{"compound": "gas-phase dissociative ionization e⁻ + Ta(OMe)2 → Ta(OMe) + OCH3⁺ (rearranged) + 2 e⁻", "method": "CCSD(T)//ωB97X-D3(BJ)", "remark": "not checked against measurements; a ground state's spin is unsure; spin-contaminated", "minimum energy thermochemically required for the reaction at 0 K [eV]": 12.61}
{"compound": "diamond cubic Si", "space_group": "Fd-3m", "system": "Cu on Si's site, charge 0, spin 1/2, about Cs symmetry, nucleus: Cu with 4 Si at 2.28 to 2.37 Å, part of the defect, 2.37 Å from the atom with the most spin", "method": "r2SCAN on HSE06 geometries", "remark": "transition-metal guests' couplings missed their lab check; not the lowest state that a search found; not HSE06's ground state; may be spin-contaminated; sensitive to the k-mesh; much of the isotropic part may be the PAW potential's error; rough, as it's sensitive to the k-mesh; the orbital term is left out, and may be large", "⁶³Cu isotropic hyperfine constant [MHz]": -59.6}
{"compound": "wurtzite-structure AlN containing 12.5 at.% zinc and 12.5 at.% hafnium relative to total cations", "system": "zero stress, single Al36Zn6Hf6N48 SQS, homogeneous polarization switching via the nonpolar h-BN-like phase", "method": "r2SCAN+rVV10", "volume per cation at the transition state [Å3]": 21.04, "(c/a)_TS": 1.284, "theoretical VBM–CBM gap (at the transition state) [eV]": 1.61}
{"compound": "bare RuAl(110) surface", "system": "Cl atom (bonded to B) of intact adsorbed BCl3, 1.00 nm⁻² coverage", "method": "r2SCAN ΔSCF on r2SCAN+rVV10 geometries", "remark": "its lab check passed, but had no case like this; at best metastable, as a reacted form is lower; a charge-transfer final state, so the main line may lie higher", "Cl 2p3/2 binding energy (referenced to the Fermi level, calibrated to one measured line) [eV]": 200.76}
{"compound": "diamond-cubic Ge", "space_group": "Fd-3m, no. 227", "system": "F_i-Al_Ge complex, experimental lattice constants, q = -2", "method": "r²SCAN", "mean QTAIM charge q(Ge) of 3 atoms 2.5 Å from the centre of the defect [e]": -0.41, "mean QTAIM charge q(Ge) of 3 atoms 3.1 Å from the centre of the defect [e]": 0.10, "net atomic charge from Bader analysis for one Ge atom 3.5 Å from the center of the defect [e]": -0.27, "mean QTAIM charge q(Ge) of 3 atoms 3.6 Å from the centre of the defect [e]": 0.03, "mean QTAIM charge q(Ge) of 5 atoms 4.3 Å from the centre of the defect [e]": -0.01}
{"compound": "Si0.5Ge0.5(100)-(2×1):H with one H per dimer atom", "system": "surface Ge atom (bonded to H and 2 Ge, and to Cl of the adsorbate; level with the adsorbate-free surface's top heavy atom) beside reacted Cl2 (split into Cl (on Ge) and Cl (on Si)), 0.82 nm⁻² coverage", "method": "r2SCAN+rVV10", "remark": "one random arrangement of the alloy; other products may be lower", "d(Ge–H) [angstrom]": 1.54, "bond distance R(Ge–Ge) [angstrom]": 2.44, "bond length between surface Ge and adsorbate Cl [angstrom]": 2.18}
{"compound": "orthorhombic ZrO2", "space_group": "Pca21, no. 29", "system": "Rh_Zr defect", "method": "DD-RSH-CAM", "remark": "less sure for a partly filled d or f shell", "charge-state transition level (2+/+) referenced to the VBM [eV]": 1.09, "charge-state transition level (2+/+) under the CBM [eV]": 5.38, "charge-state transition level (+/0) referenced to the VBM [eV]": 1.70, "donor ionization energy (+/0) [eV]": 4.77, "acceptor ionization energy (0/-) [eV]": 2.33, "charge-state transition level (0/-) under the CBM [eV]": 4.13}
{"compound": "Mo(110), with half a layer of O in threefold hollows (2×1)", "system": "C atom (bonded to H, 2 C and Zr; one of 5 alike) of intact adsorbed ZrCp(NMe2)3, coverage 0.89 per nm²", "method": "RPBE ΔSCF on r2SCAN+rVV10 geometries", "remark": "not checked against measurements; at best metastable, as a reacted form is lower; a charge-transfer final state, so the main line may lie higher", "core-level C 1s binding-energy shift (relative to C bonded to H, 2 C and Zr in gaseous ZrCp(NMe2)3, after adding the adsorbate-free surface's work function) [eV]": -0.02}